β-SiC, Ru at the Si position (RuSi), neutral, 1e20 defects/cm³ by PBEsol (partly with r²SCAN force constants) + T-matrix and Boltzmann transport (remark: the same calculation in r2SCAN missed its lab check; may not be converged in the phonon mesh; from a small supercell, whose images affect the defect strongly) => phonon thermal conductivity at room temperature with mean free paths limited to 20 nm by boundary scattering 30.1 W m-1 K-1, phonon thermal conductivity at room temperature with mean free paths limited to 100 nm by boundary scattering 66.7 W m-1 K-1, phonon thermal conductivity at room temperature with mean free paths limited to 1000 nm by boundary scattering 108 W m-1 K-1